compound	symmetry	system	functional	result	expt.
AgAl3P2Te2	P-4m2	-	DFT (PBEsol)	volume 24.8 Å³ per atom	-
Pb3CdTe4	Cmmm	-	DFT (PBEsol)	bulk modulus 47 GPa	-
ordered Mg0.5Zn1.5Ni	P6/mmm	-	DFT (PBEsol)	elastic constant C33 247.0 GPa; elastic constant C44 57.34 GPa; Poisson's ratio (Hill average) 0.292; longitudinal speed of sound in a polycrystal 5.314 km/s; transverse speed of sound in a polycrystal 2.878 km/s; elastic Debye temperature 397.0 K	-
Zr6MoSn	Pm-3	-	optB88-vdW	volume 21.5 Å³ per atom	-
PdNi2Ge4	R-3m	-	r2SCAN meta-GGA	lattice constant a 3.810 Å; lattice constant c 25.37 Å; density 8.034 g/cm³; mean distance to the nearest neighbour 2.428 Å; shortest distance from Ge to its first shell of neighbours 2.366 Å; longest distance from Ge to its first shell of neighbours 2.987 Å	-
Ag2CdI4	I-42m	-2.4% biaxial strain in the (100) plane	r2SCAN meta-GGA	volume 37.9 Å³ per atom	-
Au2Se3Si	Cc	-	DFT (PBEsol)	hole mass (harmonic mean over directions) 0.572 m_e; shear modulus (Hill average) 17.02 GPa; Young's modulus (Hill average) 42.78 GPa; Poisson's ratio (Hill average) 0.257; longitudinal speed of sound in a polycrystal 2.559 km/s	-
IrRuW2	I4/mmm	-	AM05	density of states within about 0.2 eV of the Fermi level 0.769 states/eV per atom; mean Fermi velocity 5.965 10⁵ m/s	-
Cs4H4PdPt	Cmmm	-	DFT-LDA	hole mass (harmonic mean over directions) 0.726 m_e; energy of mixing from Cs2PdH2 and Cs2PtH2 in the I4/mmm structure -0.423 meV/atom; highest zone-centre vibration of the computed cell 2048 cm⁻¹	-
Cl6Cs2LiTl	Fm-3m	+1.5% biaxial strain in the (001) plane	AM05	energy relative to the unstrained cell 0.780 meV/atom; mean in-plane stress, positive in tension 0.302 GPa	-
Mo8Ta	I4/mmm	+0.75% shear strain between [001] and [100]	r2SCAN meta-GGA	lowest optical phonon at the zone centre (negative if imaginary) 126.8 cm⁻¹	-
NaCl-type GaN	-	-3% biaxial strain in the (111) plane	HSE06 hybrid DFT	calculated band gap 2.17 eV	unstrained GaN (hexagonal, P63mc): band gap 3.4 eV